BaRaSe2 (space group Pmmm), 3 + 3 superlattice
functional: GAM
direction-averaged hole mass mh (harmonic mean): 0.524 m_e

C3Ge5 (space group No. 121)
functional: r²SCAN
direction-averaged hole mass mh (harmonic mean): 0.232 m_e

β-SrCN2 (space group R-3m), at 6 GPa
functional: PBEsol
direction-averaged hole mass mh (harmonic mean): 0.787 m_e

cesium rubidium silver sulfide (CsRbAg2S2) (space group No. 99)
functional: PBEsol+D4
direction-averaged hole mass mh (harmonic mean): 0.775 m_e
shear modulus (VRH average): 14.83 GPa
isotropic Young's modulus in the Voigt–Reuss–Hill (VRH) scheme: 38.26 GPa
stiffness matrix element C11: 59.89 GPa
stiffness matrix element C12: 14.19 GPa